Simulation summary

formula	space group	case	theory	remark	result
a-In–Ga–Zn–O with cation ratio In:Ga:Zn = 2:1:3	-	O atom (bonded to 1 In, 1 Ga and 1 Zn; 2.80 Å from the defect) at an O vacancy (charge +2; the missing O was bonded to 2 In and 2 Zn; nearest metals In at 2.3 Å, In at 2.6 Å, Zn at 2.7 Å, Zn at 3.0 Å and Zn at 3.1 Å)	HSE06 on r2SCAN geometries	such values missed their lab check; a learned potential made the glass	¹⁷O C_Q 5.64 MHz
an extra Cl atom in amorphous Ta4N5	-	in one cell, at the most stable site, with nearby atoms Ta 2.41, Ta 2.74, Ta 2.81, Ta 2.99 Å away, without zero-point energy	PBEsol on rescaled r2SCAN geometries	not checked against measurements; a most stable site has a host atom moved to another place, and a lower one may have been missed; a learned potential made the glass	solution energy Es per dissolved atom at the energetically preferred site, from Cl2 gas -1.65 eV
interstitial hydrogen near the interface between amorphous Al2O3 and monolayer MoS2	-	site 0.4 Å deep in the MoS2 monolayer from interface 2, bound to 1 O (charge +1) or to 1 Al (charge -1)	TASK	one site in one model; not converged with the cell's size; its depth differs with its charge; the same calculation in HSE06 missed its lab check	effective correlation energy U_eff at charge state 0 -3.40 eV
trimethylsilyl chloride adsorbed on the bare (100) surface of ZrN	-	coverage 0.73 per nm², reacted: split into SiC3H9 (on Zr) and Cl (on Zr), 1 Si-Cl bond opened	r2SCAN+rVV10	this method missed its lab check; other products may be lower	reactive adsorption energy E_ads vs. gas-phase adsorbate (more negative = stronger binding) -2.19 eV
MoSe2 (2H polytype, P63/mmc) containing 6.7×10²⁰ Os atoms per cm³ on 4.17% of its Mo lattice sites	-	bulk layered, fixed cell of the undoped crystal (r2SCAN+rVV10), periodic neutral dopants, C2v site, SOC excluded	TASK on r2SCAN+rVV10 geometries	not checked against measurements; another form is close in energy, and other methods may prefer it; other states lie between the host-like edges	theoretical dopant-induced band-gap change ΔEg between host-derived band edges 0.069 eV
hydroxylated monoclinic ZrO2(-111), with 2.3 terminal OH, 2.3 bridging OH and 2.3 H2O per nm²	-	N atom (in C9H24HfN3; bonded to 2 C and Hf, and to Zr of the surface) of the adsorbed product of the step O-H* + Hf(NEtMe)4 → O-Hf(NEtMe)3* + HNEtMe, coverage 0.75 per nm²	r2SCAN ΔSCF on r2SCAN+rVV10 geometries	its lab check passed, but had no case like this; the product may have lower forms	binding energy Eb of the nitrogen 1s level with respect to the vacuum level of the surface without adsorbates (calibrated to one measured line) 402.48 eV
amorphous Ga-Zn oxide (Ga:Zn = 1:1)	-	hydroxyl's H at interstitial H (charge +1)	LAK on r2SCAN geometries	such values missed their lab check, which had only other elements; a learned potential made the glass; some sites include a lasting rearrangement of the glass	²H quadrupole coupling e²qQ/h (C_Q), average magnitude over 32 sites 0.230 MHz; ²H quadrupole coupling e²qQ/h (C_Q), smallest magnitude among 32 sites 0.116 MHz; upper end of the range of ²H C_Q magnitudes at 32 sites 0.306 MHz; standard deviation (1σ) of the magnitude of the ²H quadrupolar coupling constant C_Q over 32 sites 0.050 MHz; mean magnitude of the nuclear quadrupole coupling constant C_Q of ²H over the 6 sites whose O is bonded to 2 Ga 0.198 MHz; unsigned quadrupolar coupling C_Q of the ²H nucleus, average of the 12 sites where its oxygen atom has bonds to 1 Ga and 1 Zn 0.245 MHz
zinc blende ZnS	-	substitutional Ta on the Zn site	DD-RSH-CAM	-	shortest Ta–S bond length, q = +3 2.28 Å; displacement of Ta from the lattice site in charge state +3 0.05 Å; shortest Ta–S bond length, q = +2 2.34 Å; displacement of Ta from the lattice site in charge state +2 0.05 Å; shortest Ta–S bond length, q = +1 2.37 Å; displacement of Ta from the lattice site in charge state +1 0.03 Å
solid Ga2(CH2SiMe3)4(dmae)2 (CH2SiMe3 has SMILES C[Si](C)(C)[CH2-])	-	molecular crystal, sp. gr. C2/c, Z(primitive) = 2, assumed isotypic with the In analogue	rev-vdW-DF2	-	average Ga–O bond length 2.024 Å; average Ga–C bond length 1.994 Å; average Ga–N bond length 2.558 Å; shortest intermolecular H···H distance 2.19 Å; shortest non-bonded C...H distance between molecules 2.82 Å; shortest intermolecular C···C distance 3.73 Å
fluorinated bixbyite In2O3(111), with 10.1 F per nm²	-	etch step *InF3 + *O + HF(g) + HF(g) → *InF3-F + *O-H + HF(g) (HF splitting its H-F bond over InF3 and O, with a second HF as the proton's relay), at a site with one In that starts bonded to O at 2.09, O at 2.17, O at 2.29, F at 2.11, F at 2.16 and F at 2.24 Å, 1.78 nm² cell	rev-vdW-DF2//r2SCAN+rVV10	not checked against measurements; a surface atom is also pulled from its site; the surface has many forms, and lower ones may exist	E(separated products) − E(separated reactants) -0.14 eV; ΔE_rxn from isolated reactants to adsorbed products (before desorption) -0.59 eV; energy required to desorb the volatile reaction product 0.45 eV
SiO2 (amorphous, surface OH: 4.1 nm⁻²)	-	band of the umbrella of CH3 bonded to C (mixed with the wag of CH2 bonded to C and N; 2 modes per cell) at the reacting site before the step O-H* + (O)2Hf(NEtMe)2* → (O)3Hf(NEtMe)* + HNEtMe (earlier: Hf(NEtMe)4 binds at O-H and loses NEtMe as HNEtMe, then the grafted group loses NEtMe as HNEtMe to another O-H), A_cell = 1.5 nm²	PBEsol	not checked against measurements; one small patch, and a learned potential made the glass; rough, from few k-points	per-cell infrared absorption intensity summed over x and y in the surface plane 5.3 km/mol
cubic ordered In0.25Al0.75P	P-43m, #215	substitutional C on the P site, ordered alloy, elemental reference states for all atomic chemical potentials	r2SCAN with HSE06 band edges	not checked against measurements	energy of defect formation with the Fermi level at the gap centre 2.35 eV; ground-state defect charge for EF − EV = Eg/2 -1 e
Ru2Al3	I4/mmm	Ca migration by the vacancy mechanism, on Ru's site, paired with a vacancy of Ru	r²SCAN	not checked against measurements	binding energy of the solute–vacancy pair (positive values mean binding) 1.44 eV
the reaction Rh(acac)(CO)2* → Rh(CH3C(O)CHC(CH2)O)(CO)2* + H* on Rh(211) precovered with 5.6 Al per nm²	-	1.78 nm² cell, acac: acetylacetonate	harmonic transition-state theory on rev-vdW-DF2	this method missed its lab check on clean surfaces' barriers; may be too fast, as any rise to the separated fragments isn't counted	log10 of the reactive sticking probability at 300 °C 0.0
Pd3Be	Cmcm	-	LAK	not checked against measurements	Sharvin conductance per unit area through the (111) plane 0.678 ×10¹⁵ S/m²; orientation-averaged ballistic conductance per unit area 0.630 ×10¹⁵ S/m²
monoclinic HfO2	P21/c, #14	pair made of substitutional S on the O site and substitutional F on the O site, S = 1/2 center of charge 0 and roughly C1 symmetry, on one O site coordinated by 3 Hf at 2.08 Å on average and another by 3 Hf at 2.08 Å on average	DD-PBE0 on HSE06 geometries	this charge is never the stable one	spin population summed over all F atoms 0.05 electrons; spin population summed over all Hf atoms 0.65 electrons; spin population summed over all O atoms 0.28 electrons; spin population summed over all S atoms 0.02 electrons
diamond cubic Si	Fd-3m	S on Si's site next to interstitial H, in its lowest form at each charge	r²SCAN	-	charge-state transition level (0/+) referenced to the VBM 0.76 eV; pressure dependence of the (+1/0) level above EV, d(ET − EV)/dP -6 meV/GPa; rate of change with pressure of EC − ET for the (+1/0) level -11 meV/GPa
CH3O adsorbed on Br-precovered Mo(321) with 6.3 Br atoms per nm²	-	lateral cell area: 1.11 nm²	rev-vdW-DF2	-	total net Bader charge summed over the adsorbate atoms -0.55 e; adsorption-induced work function change -0.23 eV; highest adsorbate normal-mode frequency (harmonic approximation) 3021 cm^-1
cubic Cu	Fm-3m, #225	(100) cleavage with O occupying interstitial sites on the fracture plane, 3.92 O atoms/nm² (1 per 4 primitive surface cells), charge-neutral supercell, cleaved between atomic layers 1.79 Å apart	RPBE on rescaled r2SCAN geometries	not checked against measurements	change in relaxed cleavage energy per oxygen atom (energy of segregation from the crystal to the cleaved surface, negative means embrittlement) -2.14 eV; relative change in relaxed cleavage energy compared with the pristine crystal -51.0 %; energy per unit cross-sectional area to cleave into two relaxed surfaces 1.22 J/m²
Ni_5/F-TiN(111) (full F layer on the next N sites)	-	most stable configuration found, no reaction with the surface	r2SCAN+rVV10	this method missed its lab check; a larger cell may hold a lower, longer shape; rests on an intact structure that is metastable against reacting with the surface; an idealized termination	island binding energy per atom with respect to well-separated adatoms (> 0 if bound) 1.17 eV; adatom detachment energy (one atom, final state an isolated adatom) 1.67 eV; E_form per atom (vs. bulk metal) 2.45 eV; cluster binding energy per atom with respect to atoms in vacuum (> 0 if bound) 2.40 eV; E_frag (3 + 2 atoms, fragments adsorbed) 3.50 eV
In-Zn-O in the amorphous phase (In:Zn at. ratio 1:3)	-	In atom (bonded to 5 O at 2.09 to 2.25 Å), non-defective cell, melt-quench realization 7	r²SCAN	such values missed their lab check, which had only other elements; a learned potential made the glass	¹¹⁵In quadrupolar coupling constant C_Q 279 MHz; electric-field-gradient (EFG) asymmetry η 0.85
amorphous Si40C44H60 (SiC:H, [H] = 42 at.%)	-	reaction Si-CH3 + CH3OH → Si-OCH3 + CH4 of one molecule with one Si-CH3 bond, single typical site, bond length 1.88 Å, first shell of target Si: 4 C, of leaving C: 3 H and 1 Si, angles to the bond at C: 106°, 108°, 120°	r2SCAN on r2SCAN+rVV10 geometries	the same calculation in r2SCAN+rVV10 missed its lab check on reaction energies; the glass is a bond-switching model	ΔEr (free gas + empty glass → reacted glass + free gaseous byproduct, < 0 if favorable) -1.24 eV
the reaction Al(CH3CH(CH2)CH3)2* → Al(CH3CH(CH2)CH3)* + CH3CH(CH2)CH3* on Al-terminated Ni2Al3(10-11)	-	-	rev-vdW-DF2	this method missed its lab check; the saddle has no imaginary mode on a rigid slab	activation energy from the adsorbed reactant 0.12 eV
surface-hydroxylated (0001) α-Al2O3 (areal density of bridging OH = 15.3 nm⁻²)	-	Co atom (in a molecule with no bond to the surface; bonded to 7 C) of intact adsorbed CoCp(CO)2, coverage 0.73 × 10¹⁴ cm⁻²	HSE06 ΔSCF on r2SCAN+rVV10 geometries	its lab check passed, but had no case like this; its calibration, in a metal, may not carry over; less sure for a transition metal in a compound	binding energy Eb of the cobalt 2p3/2 level with respect to the vacuum level of the surface without adsorbates (calibrated to one measured line) 785.76 eV
bare GaAs(110)	-	surface As atom (bonded to 3 Ga, and to Si of the adsorbate; 0.4 Å below the adsorbate-free surface's top heavy atom) beside reacted Si2Cl6 (split into Cl5Si2 (on As) and Cl (on Ga)), coverage 0.74 per nm²	HSE06 ΔSCF on r2SCAN+rVV10 geometries	its lab check passed, but had no case like this; its calibration, in a metal, may not carry over; other products may be lower	binding energy Eb of the arsenic 3d5/2 level with respect to the vacuum level of the surface without adsorbates (calibrated to one measured line) 46.26 eV
a-HfO2 on a-InGaZn4O7	-	O atom (bonded to 1 H at 1.02 Å, 1 Ga at 1.84 Å and 1 Hf at 2.15 Å; bonded to the added H; at the interface) at an O vacancy with added 2 H (charge +4; 1.8 Å into the amorphous HfO2 from the interface) in a stack	HSE06 ΔSCF	atoms' shifts narrowly missed their lab check; one small model of the interface; includes a wider rearrangement of the stack; the passivant doesn't stay bonded at the defect	XPS binding-energy shift of O 1s from the same atom's defect-free value 1.97 eV
hexagonal La2O3	-	Ca_i diffusion, path: the lowest for long-range travel within one plane, charge +2	HSE06	not checked against measurements	Em 1.49 eV; migration volume (positive if pressure raises the barrier) 18.3 Å3; ∂Em/∂ε_biax in the (001) plane, tensile strain positive 207 meV/%; minimum strain derivative of the migration barrier over orientations, uniaxial stress along [100] (tensile strain positive) 1 meV/%; maximum strain derivative of the migration barrier over orientations, uniaxial stress along [100] (tensile strain positive) 64 meV/%
wurtzite AlN	-	pair made of substitutional Zr on the Al site and substitutional Hf on the Al site, charge +1, spin 1/2, about C1 symmetry, nucleus: Hf with 4 N at 2.03 to 2.08 Å, part of the defect, 3.05 Å from the atom with the most spin	HSE06	hardly checked against measurements for such a metal; the isotropic part lacks core polarization	¹⁷⁷Hf HFC principal value Aii (lowest in magnitude) 7.47 MHz; ¹⁷⁷Hf A-tensor eigenvalue of intermediate magnitude 16.3 MHz; ¹⁷⁷Hf principal hyperfine coupling constant (largest in magnitude) 82.0 MHz
reaction 1/2 [ScI3]2(g) + 4 SiHCl3(g) → ScSi(s) + 3 SiCl3I(g) + 1/2 H2(g) + 3 HCl(g)	-	-	optB88-vdW//rev-vdW-DF2	this method missed its lab check, putting depositions too far uphill	ΔE_rxn (electronic) 4.05 eV; Gibbs reaction energy at 200 °C, all gases at 1 bar each 2.88 eV; Gibbs reaction energy at 300 °C, all gases at 1 bar each 2.66 eV; Gibbs reaction energy at 400 °C, all gases at 1 bar each 2.44 eV
Ga-Zn-O in the amorphous phase (Ga:Zn at. ratio 1:5)	-	O atom (neighbours Ga at 1.87 Å (which has 4 O), Zn at 1.96 Å (4 O), Zn at 1.99 Å (4 O), Ga at 2.21 Å (5 O)), undefected host, quenched structure no. 6, broadening width 1 eV, energies corrected to reproduce the experimental peak in ZnO	LAK with a full core hole on r2SCAN geometries	not checked against measurements; a learned potential made the glass	O K-edge absorption intensity at the top of peak 1 of 3 (as a cross section) 1.08 Mb; O K-edge XAS peak cross-section (peak 2 of 3) 0.60 Mb; O K-edge absorption cross section at the 3rd of 3 peaks 0.38 Mb
amorphous GeS2	-	reaction Ge-S + NH3 → Ge-NH2 + H-S of one molecule with one Ge-S bond, at the bond with the lowest transition state found	r2SCAN on r2SCAN+rVV10 geometries	barely checked against measurements; a learned potential made the glass; probably about 0.2 eV too low, to judge by coupled cluster on molecules; the attacked bond doesn't fully break	activation barrier ΔE‡ referenced to the molecule's most stable precursor state at the bond 1.67 eV
protonolysis reaction Al(CH3)3 + (CH3)2NNH2 → Al(CH3N(CH3)NH)(CH3)2 + CH4 in the gas phase	-	-	PBE0-D3(BJ)//ωB97X-D3(BJ)	the same calculation in ωB97M-V missed its lab check on activation energies	Δ‡H at 298 K (singlet PES, referenced to separated reactants) -1.7 kJ/mol